Calculated properties

* second transition state in the aqueous cleavage of the Ge-Si bond of Ge(SiH3)(OH)2-SiH3 (a cluster model of SiGe) by two HF, 3 further explicit waters, etchant at 1 mol/L, its parts already together, direct path with no adduct; at this point: 2 H transfers: ωB97M-V/SMD//B3LYP-D4 intrinsic atomic orbital (IAO) charge on the Ge center 1.37 e, net atomic charge of the leaving Si from IAO population analysis -0.10 e
* a-InGaZnO<sub>4</sub> (cooling rate 270 K/ps), O atom (bonded to 1 In, 1 Ga and 2 Zn; to 2 In, 1 Ga and 1 Zn without the defect; 3.87 Å from the defect) at interstitial H (charge +1; as a hydroxyl; nearest metals Zn at 2.4 Å, Zn at 2.5 Å, Zn at 2.6 Å, Ga at 2.6 Å and In at 2.6 Å): HSE06 on r2SCAN geometries (remark: such values missed their lab check; a learned potential made the glass; the sign means little, as η is near 1) nuclear quadrupole coupling constant C_Q of ¹⁷O -2.72 MHz
* ionization equilibrium [Ge(OH)(H<sub>2</sub>O)<sub>3</sub>]⁺ ⇌ H⁺ + [Ge(OH)<sub>2</sub>(H<sub>2</sub>O)] + H<sub>2</sub>O in aqueous media: ωB97M-V/C-PCM//B3LYP-D4 with no outer waters and a literature proton hydration energy (remark: the same calculation in ωB97M-V/SMD missed its lab check) pKa (25 °C) -6.0
* one Si atom on free-standing monolayer h-BN with a single N vacancy, the relaxed defect's two sides differ, and one is called the upper: transition-state theory on rev-vdW-DF2 on r2SCAN+rVV10 geometries (remark: not checked against measurements; only between two bound sites, not for getting free; leaving the opening costs more; rough, by a factor of ten or more; no tunnelling) log10 of the rate of crossing the barrier through the sheet in s⁻¹ (from where it lands from above, 25 °C) -33.8, log10 of the rate of crossing the barrier through the sheet in s⁻¹ (from where it lands from above, 400 °C) -7.9
* the reaction Si(CH3)3(OC(CF3)(CHC(CF3)(O)))* → hfac* + Si(CH3)3* on Ru(0001), hfac: hexafluoroacetylacetonate: r2SCAN+rVV10//rev-vdW-DF2 (remark: not checked against measurements) ΔE of reaction with adsorbates at infinite separation -0.06 eV
* gas-phase reaction [GaCl2(NEtMe)]2 → 2 GaCl2(NEtMe): r2SCAN-D4//PBE0-D3(BJ) (remark: not checked against measurements) dissociation enthalpy at 298 K 237.0 kJ/mol
* wurtzite AlN in P6<sub>3</sub>mc, C on the N site, charge +1, spin 1, about C1 symmetry, nucleus: Al with 3 N at 1.85 Å and 1 C at 2.15 Å, 2.15 Å from the atom with the most spin: DD-PBE0 on HSE06 geometries quadrupole coupling constant C<sub>Q</sub>(²⁷Al) 18.4 MHz, integrated spin magnetization in the atom's Voronoi volume 0.073 electrons
* non-crystalline HfO<sub>2</sub>, reaction Hf-O + CH3OH → Hf-OCH3 + H-O of one molecule with one Hf-O bond, one representative bond of length 2.17 Å between the attacked Hf (bound to 7 O) and the departing O (bound to 4 Hf, at 101°, 106° and 130° to the bond): PBE0-D3(BJ) on r2SCAN+rVV10 geometries (remark: a learned potential made the glass; the attacked bond doesn't fully break) calculated HOMO–LUMO gap of the product cell at Γ 5.83 eV
* cadmium-doped HfO<sub>2</sub> in the polar Pca2_1 phase, Cd on 6.25% of cation sites with compensating V_O on 3.12% of O sites, zero pressure, one Hf<sub>30</sub>Cd<sub>2</sub>O<sub>62</sub> SQS: r2SCAN+rVV10 crystallographic density 10.224 g cm⁻³, effective IR-active phonon frequency 307 1/cm
* bare W(110), reaction HfCp(NMe2)3 → C11H22HfN3* + H* (by C-H scission; HfCp(NMe2)3 = (cyclopentadienyl)tris(dimethylamido)hafnium) at a full inhibitor layer of 3-hexyne (bound by hexyne → C6H9* + ½ H2; 3.4 per nm²), 1.48 nm² cell: optB88-vdW//r2SCAN+rVV10 (remark: not checked against measurements) apparent barrier (transition state vs. separated reactants) 1.84 eV, activation energy from the adsorbed state 2.84 eV, ΔE<sub>TS</sub> = E<sub>TS</sub>(with inhibitor) − E<sub>TS</sub>(without inhibitor), best site on each surface 4.37 eV
* dissociative ionization of gaseous WH<sub>2</sub>F<sub>2</sub> into WH<sub>2</sub>F + F⁺ + 2 e⁻ by electron impact: CCSD(T)//ωB97X-D3(BJ) (remark: not checked against measurements; a ground state's spin is unsure) 0 K thermochemical threshold energy 23.10 eV
* C<sub>2</sub>WY in Pnma, r2SCAN-relaxed structure, b < a < c: LAK ballistic conductance per unit area across the (111) plane 0.368 ×10¹⁵ S/m²
* SiY in Cmcm, random vacancies on the Si sublattice, 12% of Si sites, equivalent to 6.2 per 100 total lattice sites: r2SCAN on PBEsol geometries (remark: run without spin, though such a defect may be magnetic) estimated relative weight of Y states in the Fermi-level PDOS 90 %, estimated relative weight of Si states in the Fermi-level PDOS 10 %
* HfF4(100), reaction Hf* + 4 F* + CF3COOH(g) → Hf vacancy + HfF3(CF3COO)(g) + HF(g) at a top Hf atom (originally bonded to 6 F), 1.52 nm² cell: HSE06-D3(BJ)//r2SCAN+rVV10 (remark: r2SCAN+rVV10 missed its lab check on which materials etch) overall energy of reaction per atom etched 3.48 eV
* free pair of neutral nitrogen and strontium atoms, lowest-energy state found, zero impact parameter, as a function of c.m. collision energy: scalar-relativistic MP2 (remark: not checked against measurements; less sure, as one determinant describes the pair poorly) classical turning point at 30 eV 1.067 angstrom
* Si(100)-(2×1), with one H on each dimer atom, one impact of a neutral 25 eV Ar atom, incident along the normal, aimed at a point 0.1 Å from the middle of the widest gap between the top atoms, on a line that passes 1.91 Å from Si 1.2 Å below the top and 0.15 Å from Si 2.5 Å below the top, slab at 0 K, depths below the host's highest atom, negative above it: r2SCAN molecular dynamics (remark: one trajectory, not a mean) E<sub>kin</sub>,slab(t = 1.2 fs) 0.00 eV, E<sub>kin</sub>,slab(t = 7.1 fs) 0.00 eV, E<sub>kin</sub>,slab(t = 13 fs) 0.01 eV, E<sub>kin</sub>,slab(t = 19 fs) 0.01 eV, E<sub>kin</sub>,slab(t = 25.1 fs) 0.05 eV, E<sub>kin</sub>,slab(t = 31.6 fs) 0.50 eV
* bare TiN(100), reaction BuCHCH2 → C6H11* + H* (by C-H scission, on the surface's metal atoms; BuCHCH2 = 1-hexene), 1.16 nm² cell, gas at 10 Pa: transition-state theory on r2SCAN+rVV10 (remark: this method missed its lab check on sticking probabilities; assumes that the H is carried off; crowded by its periodic images) log10(r<sub>net</sub> / s⁻¹) per site at 150 °C, competing reactions neglected -4.6, log10(r<sub>net</sub> / s⁻¹) per site at 250 °C, competing reactions neglected -3.9, log10(r<sub>net</sub> / s⁻¹) per site at 350 °C, competing reactions neglected -3.4, log10(r<sub>net</sub> / s⁻¹) per site at 450 °C, competing reactions neglected -3.0
* near-interface W_In in an a-HfO<sub>2</sub>/a-In<sub>3</sub>GaZn<sub>2</sub>O<sub>8</sub> stack, 1.3 Å deep in a-In<sub>3</sub>GaZn<sub>2</sub>O<sub>8</sub>, measured from interface 1: HISS (remark: one site in one model; the glass itself may hold the carrier; includes a wider rearrangement of the stack; the same calculation in HSE06 missed its lab check) ε(+3/+1) − E<sub>VBM</sub>, a-In<sub>3</sub>GaZn<sub>2</sub>O<sub>8</sub> 3.04 eV, ε(+1/0) − E<sub>VBM</sub>, a-In<sub>3</sub>GaZn<sub>2</sub>O<sub>8</sub> 3.05 eV
* InBr⁻(g) → In⁻(g) + Br(g): ωB97M-V//ωB97X-D3(BJ) (remark: not checked against measurements; an atom's spin-orbit lowering may be too small) fragmentation energy at 0 K 4.07 eV
* the reaction Ni(tmeda)Cl2(g) + 5/4 Si2H6(g) → NiSi2(s) + tmeda(g) + 1/2 SiCl4(g) + 15/4 H2(g), tmeda: tetramethylethylenediamine: RPBE//rev-vdW-DF2 (remark: this method missed its lab check, putting depositions too far uphill) reaction energy (electronic) -2.16 eV, reaction free energy at 200 °C with each gas at 1 bar -4.00 eV, reaction free energy at 300 °C with each gas at 1 bar -4.33 eV, reaction free energy at 400 °C with each gas at 1 bar -4.67 eV
* free pair of neutral potassium and rhenium atoms, most stable electronic state found, E = 0 for the dissociated atoms: scalar-relativistic CCSD(T) (remark: not checked against measurements; lacks spin-orbit coupling, which matters here; less sure, as one determinant describes the pair poorly) E<sub>int</sub> at R = 2.4 Å 1.148 eV, E<sub>int</sub> at R = 2.6 Å 0.655 eV, E<sub>int</sub> at R = 2.8 Å 0.394 eV
* alpha-Al<sub>2</sub>O<sub>3</sub>, vacant Al site, charge +1, spin 1, about C1 symmetry, nucleus: O with 4 Al at 1.86 to 1.99 Å, 2.3 Å from the atom with the most spin: HSE06 (remark: the state is in doubt) Fermi contact hyperfine coupling a<sub>iso</sub> of ¹⁷O -13.7 MHz, anisotropic part b of the ¹⁷O hyperfine interaction (A∥ = a<sub>iso</sub> + 2b) -10.8 MHz, ¹⁷O nuclear quadrupole coupling e²Qq/h 3.03 MHz, η<sub>Q</sub> 0.64, integrated spin magnetization in the atom's Voronoi volume 0.122 electrons, s-projected spin magnetization within the atom's PAW sphere 0.004 electrons
* the reaction Rh(cyclo[CH2CH2CHCHCH2CHCHCH])(acac)* → Rh(acac)* + cyclo[CH2CH2CHCHCH2CHCHCH]* on Rh(211), acac: acetylacetonate: harmonic transition-state theory on rev-vdW-DF2 (remark: this method missed its lab check on barriers) log10 k<sub>f</sub>(200 °C) in s⁻¹ 7.5, log10 k<sub>f</sub>(300 °C) in s⁻¹ 8.4, log10 k<sub>f</sub>(400 °C) in s⁻¹ 9.1, log₁₀(k_−1/s⁻¹), reverse step, per site with θ = 1 for each reacting adsorbate, T = 300 °C 7.0
* gas-phase reaction POF3 → PF3 + O: a collision-limit estimate on CCSD(T)//PBE0-D3(BJ) with Lindemann falloff (remark: not checked against measurements; the products need a change of spin) log₁₀ k<sub>ub</sub> (s⁻¹), upper bound at T = 300 °C and p(N<sub>2</sub>) = 100 Pa -32.8